Computed values

r²SCAN+rVV10 run on Pt₂Pd₉Ag (P4/mmm), neutral silver-on-palladium antisite (Ag_Pd) (site 4 of 4), 24-atom supercell finished: density of states within about 0.4 eV of the Fermi level = 1.347 states/eV per atom